{"formula": "triclinic Al3B5N5P3", "sg": "P1", "case": "neutral P monovacancy (next to 4 B), supercell size: 32 atoms", "xc": "sX-LDA", "computed widest gap near the Fermi level [eV]": 0.864, "computed gap between filled and empty levels [eV]": 0.743, "net spin moment of the cell [μB]": 1, "largest spin moment on one atom [μB]": 0.317}
{"formula": "(100) tetragonal CdSTe2Zn2 surface", "sg": "I-4m2", "case": "slab thickness = 8.4 Å", "xc": "HSE06 hybrid DFT", "surface energy [J/m2]": 0.22}
{"formula": "hexagonal manganese selenide (MnSe)", "sg": "P6_3mc", "case": "(10-10) surface, slab thickness = 3.6 Å", "xc": "SCAN+rVV10", "remark": "not the ground state", "largest spin moment on one atom [μB]": 4.504}
{"formula": "(100) tetragonal Mn2P2Zr surface", "sg": "I4/mmm", "case": "slab thickness = 3.8 Å", "xc": "r2SCAN meta-GGA", "net moment [μB/atom]": 0.39}
{"formula": "L12 Ni3Ge", "sg": "Pm-3m", "case": "(311) surface, 5.3 Å film", "xc": "BEEF-vdW", "work function [eV]": 4.78}
{"formula": "orthorhombic Co5Fe5NiPt", "sg": "Imm2", "case": "neutral Co monovacancy (site 2 of 5), supercell size: 24 atoms", "xc": "r2SCAN meta-GGA", "largest shift of a host atom [Å]": 0.117}
{"formula": "Ti2ZnSn", "sg": "I4/mmm", "xc": "HSE06 hybrid DFT", "remark": "doubtful: it includes the strain energy of another functional's geometry", "energy of formation [eV/atom]": -0.33}
{"formula": "(110) cubic Nb2VW surface", "sg": "Fm-3m", "case": "slab thickness = 9.0 Å", "xc": "HSE06 hybrid DFT", "computed band gap [eV]": 0.00}